zinc-blende CuCl in F-43m
functional: rev-vdW-DF2
remark: has imaginary modes
energy difference E(Pa-3) − E(this phase): 0.012 eV/atom
energy difference E(P63mc) − E(this phase): 0.001 eV/atom